Simulation summary

GGA-PBE gives YGa2AlN4 [P-42m, no. 111] a harmonic mean of the directional hole effective masses of 1.242 mₑ. WC gives SnSiC2 [P3m1, no. 156] a harmonic mean of the directional hole effective masses of 0.464 mₑ. GGA-PBEsol predicts that NiTa2O6 [P-1] (+1% biaxial strain in the (001) plane) (remark: doubtful) has a harmonic mean of the directional hole effective masses of 4.183 mₑ. r²SCAN predicts that ScTaO4 [P-4m2] has a harmonic mean of the directional hole effective masses of 1.152 mₑ. WC predicts that YScAlN3 [Imm2, no. 44] has a harmonic mean of the directional hole effective masses of 0.381 mₑ. GGA-PBEsol gives Ba3Sn2 [P43212, no. 96] a harmonic mean of the directional hole effective masses of 0.852 mₑ. PBEsol+D3(BJ) gives Ba2Sb2O5 [P21/c] (-1% biaxial strain in the (001) plane) (remark: doubtful) a harmonic mean of the directional hole effective masses of 1.171 mₑ. GGA-PBEsol gives SnSi5Ge6 [C2, no. 5] (-2% biaxial strain in the (010) plane) (remark: doubtful: the gap is so narrow that the bands may be inverted) a harmonic mean of the directional hole effective masses of 0.136 mₑ. GGA-PBEsol gives CaIn2Te4 [I-4, no. 82] a harmonic mean of the directional hole effective masses of 0.968 mₑ, an arithmetic mean of the Voigt and Reuss shear moduli of 6.26 GPa, an aggregate Young's modulus Y (VRH) of 16.77 GPa, a single-crystal elastic constant C11 of 52.27 GPa and a single-crystal elastic constant C12 of 16.69 GPa. GFN1-xTB (tight binding) gives B2NP [Pmm2, no. 25] (at 1 GPa) (remark: doubtful) a harmonic mean of the directional hole effective masses of 0.500 mₑ. DFT-LDA predicts that Pb2SnTiO6 [Pmm2] has a harmonic mean of the directional hole effective masses of 0.536 mₑ. SCAN gives Sc3InN4 [P21/m, no. 11] (-1.5% uniaxial strain along [100]) a harmonic mean of the directional hole effective masses of 0.538 mₑ. Experiment gives SiC (6H, P63mc) a hole mass of 1 m_e (p-type, Hall measurements). GGA-PBEsol gives 39R-SiC (+3% biaxial strain in the (0001) plane) a harmonic mean of the directional hole effective masses of 0.508 mₑ, a strain energy per atom of 32.23 meV per atom and a direction-averaged in-plane stress σ_ip (positive for tension) of 15.74 GPa. GGA-PBEsol predicts that LiBPbO4 [I-4] has a harmonic mean of the directional hole effective masses of 2.584 mₑ, an arithmetic mean of the Voigt and Reuss shear moduli of 33.65 GPa, an aggregate Young's modulus Y (VRH) of 87.99 GPa, a single-crystal elastic constant C11 of 132.6 GPa and a single-crystal elastic constant C12 of 49.00 GPa. revTPSS gives Sc2Ge2Se5 [P-3m1, no. 164] a harmonic mean of the directional hole effective masses of 0.543 mₑ. PBE+D3(BJ) predicts that Mo2Se3Te [P3m1, no. 156] (-1.2% biaxial strain in the (0001) plane) has a harmonic mean of the directional hole effective masses of 1.724 mₑ, a strain energy per atom of 4.103 meV per atom and a direction-averaged in-plane stress σ_ip (positive for tension) of -2.567 GPa.